Computed values

clean InP(110), recoil ejection of In from the surface, kick 25° from the outward normal at a random open azimuth to the In atom, which has 3 In-P bonds to the surface and lies 0.64 Å below the highest atom, 1.47 nm² cell at 0 K
functional: r2SCAN
pre-kick mean In-P bond length to the surface: 2.51 Å
q(In) of the kicked atom (Bader partitioning, before recoil): 0.84 e
mean Bader charge on the bonded P neighbors before the kick: -0.84 e